Calculated properties

r2SCAN+rVV10 predicts that P4/mmm TiAl(001) on Pnma Rb2ZnCl4(001) has a shortest interfacial contact distance of 2.53 Å and a dipole-induced potential shift at the interface of 2.60 eV.

r2SCAN+rVV10 gives P4/nmm BiOF(001) on Fm-3m CaF2(110) a work per unit area to separate the interface into two free surfaces of 0.818 J/m^2, a shortest interfacial contact distance of 2.26 Å and a dipole-induced potential shift at the interface of 0.499 eV.